Calculated properties

Compound	Case	Method	Remark	Result
Ni(CH₃N(CH₃)CH₂CHN(CH₃)CH₃)(ads) on NiAl(100) with outermost Al layer	-	optB88-vdW//rev-vdW-DF2	the same calculation in rev-vdW-DF2 missed its lab check	E_form using solid Ni and CH₄, NH₃ and H₂ gases as references 3.44 eV
BH₂ adsorbed on the (101̄5) surface of Ru precovered with 2.4 Me-amd per nm²	1.69 nm² cell, Me-amd: N,N'-dimethylacetamidinate	rev-vdW-DF2	this method missed its lab check on clean surfaces	reaction energy of formation from gaseous BH₃ and gaseous H₂ -2.42 eV
O_i near the interfaces of Hf₀.₅Zr₀.₅O₂ with a SiO₂ interlayer on Si(001)	6.5 Å into the Si from interface 1, the upper (001) face of Si against SiO2, bonded to 2 Si at charge 0, Fermi level at the VBM of Si, against O2 molecules	HISS	one site in one model; not converged with the cell's size; not checked against measurements	E^f (q = 0) -3.01 eV
near-interface Si_Al in an a-Al₂O₃/a-InGaZnO₄ stack	0.9 Å into the amorphous Al2O3 from interface 1, at a site bonded to 4 O, Fermi level at the VBM of amorphous InGaZnO4, against Si and fcc Al	r²SCAN	one site in one model; not checked against measurements	E^f (q = +1) -0.63 eV
TaH3(cyclo[CCHCHCHCH])Cp adsorbed on N-terminated ε-TaN(10-11)	-	RPBE//rev-vdW-DF2	the same calculation in rev-vdW-DF2 missed its lab check; an adsorbate's ring lies on the surface, and has nearly left its metal	E_f [reference phases: Ta(s), CH₄(g), H₂(g)] 9.74 eV
HfH(cyclo[CCHCHCHCH])Cp(NH)Cl adsorbed on Hf/N-terminated HfN(100)	-	rev-vdW-DF2	this method missed its lab check; some starts fell apart, so it may be short-lived	ΔEf (vs. Hf(s), CH₄(g), HCl(g), NH₃(g), H₂(g)) 3.58 eV
one more H atom on RhAl(110) with Al/Rh termination and 7.9 H per nm² already adsorbed	A = 1.01 nm²	optB88-vdW//rev-vdW-DF2	the same calculation in rev-vdW-DF2 missed its lab check on clean surfaces	ΔE_form, H₂(g) reference -0.01 eV; shift in adsorption energy vs. the clean surface (positive if weaker) 0.42 eV
O-vacancy defect near the interface between Al₂SiO₅ and GaN(0001)	1.1 Å into the amorphous Al2SiO5 from interface 2, the N face, (000-1), of GaN against Al2SiO5, at a site bonded to 2 Al + 1 Si, Fermi level at the VBM of GaN, against O2 molecules	HISS	one site in one model; not checked against measurements	E^f (q = +1) 3.78 eV; E^f (q = 0) 5.97 eV
Ga on Si's site near the interface of Si3N4 on the polar faces of GaN	1.7 Å into the amorphous Si3N4 from interface 1, the Ga face, (0001), of GaN against Si3N4, at a site bonded to 4 N, Fermi level at the VBM of GaN, against α-Ga and Si	HSE	one site in one model; a hybrid's energy for a metal is a doubtful reference; not checked against measurements	E^f (q = +1) 3.35 eV; E^f (q = 0) 3.73 eV; E^f (q = -1) 4.55 eV
oxygen interstitial defect in amorphous In-Ga-Zn oxide of metal composition In:Ga:Zn = 3:1:2	site hosting a peroxo group at defect charge 0, one O neighboring Zn at 1.93 Å and In at 2.44 Å, its partner three In at 2.27, 2.31 and 2.32 Å, Fermi level at the bottom of the conduction band, with respect to 1/2 O₂	HSE	a learned potential made the glass; not checked against measurements, and a related check on crystals missed; a single hole may be bound too weakly; one site in one model; includes a lasting rearrangement of the glass; a lower form of another sort isn't counted	defect formation energy E^f[X^q] for q = -1 0.56 eV
interstitial F in amorphous InGaZnO4 of low density (5.24 g/cm³)	at a site where it rests at charge -1 as a fluoride ion, with F bonded to Zn at 1.96 Å, Zn at 2.01 Å, Fermi level at the conduction band minimum, against ½F2	HSE	a learned potential made the glass; not checked against measurements; one site in one model	defect formation energy E^f[X^q] for q = -1 -3.56 eV
CH adsorbate on D0₂₃-type ZrAl₃(110), Al termination	-	RPBE//rev-vdW-DF2	the same calculation in rev-vdW-DF2 missed its lab check	reaction energy of formation from gaseous CH₄ and gaseous H₂ 1.43 eV
CH₃C(O)CHC(CH₂)O adspecies on the Al termination of Ni₂Al₃(101̄1)	-	r2SCAN+rVV10//rev-vdW-DF2	the same calculation in rev-vdW-DF2 missed its lab check	formation energy referenced to gas-phase CH₄, H₂O and H₂ 2.32 eV
adsorbed CHNC on Co/Si-terminated CoSi₂(110)	-	optB88-vdW//rev-vdW-DF2	the same calculation in rev-vdW-DF2 missed its lab check	formation energy referenced to gas-phase CH₄, NH₃ and H₂ 3.56 eV
OCCHCO adsorbed on Rh(100)	-	rev-vdW-DF2	this method missed its lab check	formation energy referenced to gas-phase H₂O, CH₄ and H₂ 3.75 eV
CH₃CH₂O adsorbed on Mo(110) already carrying 1.7 C₆H₆ adsorbates per square nanometre	A = 1.75 nm²	RPBE//rev-vdW-DF2	the same calculation in rev-vdW-DF2 missed its lab check on clean surfaces	formation energy referenced to gas-phase CH₄, H₂O and H₂ 1.26 eV
atomic H adsorbed on Si-terminated NbSi2(10-12) precovered with 13.7 F per nm²	1.53 nm² cell	r2SCAN+rVV10//rev-vdW-DF2	the same calculation in rev-vdW-DF2 missed its lab check on clean surfaces; the surface itself rearranges; may include a further rebuilding of the surface	ΔE_form, H₂(g) reference -0.39 eV; shift in adsorption energy vs. the clean surface (positive if weaker) 0.16 eV
BH₂ on the hfac-covered Ir(111) surface (1.9 hfac nm⁻²)	1.61 nm² cell, hfac: hexafluoroacetylacetonate	optB88-vdW//rev-vdW-DF2	the same calculation in rev-vdW-DF2 missed its lab check on clean surfaces	reaction energy of formation from gaseous BH₃ and gaseous H₂ -1.96 eV
extra N atom at an interstitial site near the amorphous Al₂O₃/amorphous InGa₃Zn₂O₈ interface	0.7 Å into the amorphous InGa3Zn2O8 from interface 2, bonded to 1 In + 2 O at charge +3, bonded to 1 Ga + 1 O + 2 Zn at charge -1, Fermi level at the VBM of amorphous InGa3Zn2O8, against N2 molecules	r²SCAN	one site in one model; includes a wider rearrangement of the stack; not converged with the cell's size; not checked against measurements	E^f (q = +3) -0.43 eV
CF₃C(O)CHC(CF)O* on Al/Cu-terminated η2-CuAl(001), Miller indices in the b < c < a setting	-	rev-vdW-DF2	this method missed its lab check	formation energy ΔEf with respect to gaseous H₂O, CH₄, HF and H₂ 6.86 eV
In on P's site near the interface of Al2O3 on In-terminated InP(001)	7.8 Å into the InP from interface 2, the lower cation-terminated (001) face of InP against Al2O3, at a site bonded to 4 In, Fermi level at the VBM of InP, against tetragonal In and black P	HISS	one site in one model; a hybrid's energy for a metal is a doubtful reference; not checked against measurements	E^f (q = +2) 1.89 eV; E^f (q = +1) 2.30 eV; E^f (q = 0) 3.03 eV; E^f (q = -1) 4.15 eV; E^f (q = -2) 5.70 eV
SiH₂I adsorbate on a tetragonal WSi₂(112) slab with Si termination and a pre-existing I adlayer of 5.6 atoms nm⁻²	A = 1.24 nm²	rev-vdW-DF2	this method missed its lab check on clean surfaces; the surface itself rearranges; the layer rearranges into a higher form than its reference, and a lower one may exist; an adsorbed state may be short-lived; the layer has a lower arrangement that the search missed; may include a further rebuilding of the surface	formation energy referenced to gas-phase SiH₄, HI and H₂ -0.69 eV; shift in adsorption energy vs. the clean surface (positive if weaker) 1.05 eV
O_i near the SiO₂/GaN interfaces (polar faces of GaN)	3.0 Å into the GaN from interface 1, the Ga face, (0001), of GaN against SiO2, bonded to 4 Ga at charge +2, bonded to 3 Ga + 1 N at charge 0, Fermi level at the VBM of GaN, against O2 molecules	r²SCAN	one site in one model; not checked against measurements	E^f (q = 0) 1.37 eV
germanium vacancy close to the interface between SiO₂ and Si₀.₇₅Ge₀.₂₅(110) strained to the Si lattice constant	2.8 Å into the Si0.75Ge0.25 from interface 1, at a site bonded to 4 Si, Fermi level at the VBM of Si0.75Ge0.25, against Ge	r²SCAN	one site in one model; includes a wider rearrangement of the stack; not converged with the cell's size; not checked against measurements	E^f (q = 0) 3.83 eV
interstitial F near the interface of amorphous HfO2 on amorphous InGaZn4O7	4.6 Å into the amorphous HfO2 from interface 1, bonded to 2 Hf at charge +1, bonded to 3 Hf at charge -1, Fermi level at the VBM of amorphous InGaZn4O7, against F2 molecules	r²SCAN	one site in one model; includes a wider rearrangement of the stack; not checked against measurements	E^f (q = 0) -1.69 eV
interstitial O near the interface of amorphous HfO2 on monolayer MoS2	0.1 Å into the monolayer MoS2 from interface 2, bonded to 3 Hf at charge +2, bonded to 3 Hf at charge -2, Fermi level at the VBM of monolayer MoS2, against O2 molecules	HSE06+D3(BJ)	one site in one model; the defect moves or rebonds away from this site; not checked against measurements	E^f (q = +2) -1.98 eV
Ti(CH3CH(CH2)O)(CH3CH(CH3)O) adsorbed on Si/Ti-terminated Ti5Si3(0001)	-	r2SCAN+rVV10//rev-vdW-DF2	the same calculation in rev-vdW-DF2 missed its lab check; run without spin, with rev-vdW-DF2's change with spin added; the program warned about an electronic state	E_form using solid Ti and CH₄, H₂O and H₂ gases as references -0.43 eV
CCHCHCHCHCC adsorbed on Al/Cu-terminated θ-CuAl2(101)	-	optB88-vdW//rev-vdW-DF2	the same calculation in rev-vdW-DF2 missed its lab check	reaction energy of formation from gaseous CH₄ and gaseous H₂ 9.77 eV
V_Si near the interface in SiO₂/4H-SiC model 3, with SiO₂ on both polar faces	0.6 Å into the 4H-SiC from interface 1, the Si face, (0001), of 4H-SiC against SiO2, at a site bonded to 3 C + 1 O, Fermi level at the VBM of 4H-SiC, against Si	r²SCAN	one site in one model; not checked against measurements	E^f (q = -1) 8.93 eV